splitting of adsorbed O2 into 2 oxygen adatoms on the (111) surface of iridium precovered with 1.2 ethylcyclopentadienyl ligands per square nanometer, 1.61 nm² cell
functional: harmonic transition-state theory on optB88-vdW//rev-vdW-DF2
remark: the same calculation in rev-vdW-DF2 missed its lab check on clean surfaces' barriers
log10 kf(200 °C) in s⁻¹: 10.6
log10 kf(300 °C) in s⁻¹: 11.0
log10 kf(400 °C) in s⁻¹: 11.3
log10 of the reverse rate constant in s⁻¹ at 300 °C, per site at unit coverages: -7.7

CH2CHCHCO* + O* -> CHCHCHCO* + OH* on Rh (111)
functional: harmonic transition-state theory on optB88-vdW//rev-vdW-DF2
remark: the same calculation in rev-vdW-DF2 missed its lab check on barriers
log10 k_fwd (s⁻¹ per site, unit coverages) at 200 °C: -3.2
log10 k_fwd (s⁻¹ per site, unit coverages) at 300 °C: -0.3
log10 k_fwd (s⁻¹ per site, unit coverages) at 400 °C: 1.7
log10 of the reverse rate constant in s⁻¹ at 300 °C, per site at unit coverages: 2.6

the reaction Ru(dmbd)* + O* → Ru(CH3C(CH)C(CH2)CH3)* + OH* on Ru(10-15), dmbd: 2,3-dimethylbutadiene
functional: harmonic transition-state theory on r2SCAN+rVV10//rev-vdW-DF2
remark: the same calculation in rev-vdW-DF2 missed its lab check on barriers
log10 k_fwd (s⁻¹ per site, unit coverages) at 200 °C: -3.1
log10 k_fwd (s⁻¹ per site, unit coverages) at 300 °C: -0.2
log10 k_fwd (s⁻¹ per site, unit coverages) at 400 °C: 1.8
log10 of the reverse rate constant in s⁻¹ at 300 °C, per site at unit coverages: 2.0

the reaction cyclo[C(CH2CH3)(SiH)CHCHCHCH]* → cyclo[C(CH2CH3)(Si)CHCHCHCH]* + H* on Ni/Si-terminated NiSi(111)
functional: harmonic transition-state theory on rev-vdW-DF2
remark: this method missed its lab check on barriers; the surface itself rearranges
log10 kf(200 °C) in s⁻¹: 7.3
log10 kf(300 °C) in s⁻¹: 8.4
log10 kf(400 °C) in s⁻¹: 9.1

HCHO* → HCO* + H* on Mo(321)
functional: harmonic transition-state theory on rev-vdW-DF2
remark: this method missed its lab check on barriers
log10 kf(200 °C) in s⁻¹: 9.1
log10 kf(300 °C) in s⁻¹: 9.8
log10 kf(400 °C) in s⁻¹: 10.4
log10 of the reverse rate constant in s⁻¹ at 300 °C, per site at unit coverages: 5.3
log10 of the reaction probability per gas-surface collision at 300 °C: 0.0

reaction Al(CH3CH(CH2)CH3)(dmap)* → Al(CH3CH(CH2)CH3)* + dmap* on Al/Ni-terminated NiAl(110), dmap: 1-dimethylamino-2-propoxide
functional: harmonic transition-state theory on r2SCAN+rVV10//rev-vdW-DF2
remark: the same calculation in rev-vdW-DF2 missed its lab check on barriers; the saddle has no imaginary mode on a rigid slab; a much lower path may exist; DFT didn't follow the whole path
log10 kf(200 °C) in s⁻¹: -1.8
log10 kf(300 °C) in s⁻¹: 0.8
log10 kf(400 °C) in s⁻¹: 2.7
log10 of the reverse rate constant in s⁻¹ at 300 °C, per site at unit coverages: 7.2

the reaction CCCHCCC* → CCHCC* + C2* on Al/Ir-terminated IrAl(110)
functional: harmonic transition-state theory on r2SCAN+rVV10//rev-vdW-DF2
remark: the same calculation in rev-vdW-DF2 missed its lab check on barriers
log10 kf(200 °C) in s⁻¹: -1.9
log10 kf(300 °C) in s⁻¹: 0.7
log10 kf(400 °C) in s⁻¹: 2.5
log10 of the reverse rate constant in s⁻¹ at 300 °C, per site at unit coverages: 0.0

the reaction Ta((CH3)3CN)N* → TaN* + (CH3)3CN* on N-terminated ε-TaN(10-11)
functional: harmonic transition-state theory on rev-vdW-DF2
remark: this method missed its lab check on barriers; no saddle, and the path may rise further
log10 kf(200 °C) in s⁻¹: -0.3
log10 kf(300 °C) in s⁻¹: 1.9
log10 kf(400 °C) in s⁻¹: 3.4
log10 of the reverse rate constant in s⁻¹ at 300 °C, per site at unit coverages: 0.7